{"formula": "Ge3Si", "sg": "C2", "xc": "r2SCAN", "lattice parameter a [Å]": 8.325, "length of lattice vector b [Å]": 8.288, "lattice constant c [Å]": 7.011}
{"formula": "ZrSnS3Te", "sg": "P3m1", "case": "neutral Li interstitial, 24-atom cell, from the pure elements", "xc": "HSE06+D3(BJ)", "remark": "doubtful: it includes the strain energy of another functional's geometry", "ΔE_f [eV]": -1.77}